First-principles data

| Crystal | Symmetry | Functional | Formation energy [eV per atom] |
|---|---|---|---|
| Co3O2(TeO3) | P1 | r²SCAN+U+rVV10 | -1.2 |
| Ga3VO6 | Pbca | r²SCAN+U | -2.2 |
| rhombohedral TiMo6Mn | R-3m, no. 166 | GGA-PBEsol | 0.0 |
| trigonal TiV2O4 | P-3m1, no. 164 | r²SCAN | -2.7 |
| MgCrC | Pbcm | r²SCAN | 0.1 |
| triclinic BaGa2GeTe5 | P-1, no. 2 | r²SCAN | -0.7 |
| monoclinic Ge2MoS7 | P2, no. 3 | r²SCAN+rVV10 | -0.5 |
| monoclinic Zn2InCrS5 | Pm, no. 6 | r²SCAN+rVV10 | -0.9 |
| cubic ordered Na0.5Li1.5MoTcO6 | Pn-3, no. 201 | r²SCAN | -2.0 |
| monoclinic LiCoVO4 | C2/c, no. 15 | r²SCAN+U | -2.1 |
| Mn4RhSiB2 | I4/mcm | r²SCAN | -0.4 |
| Nb12MoSn3 | Pmmm | r²SCAN | -0.2 |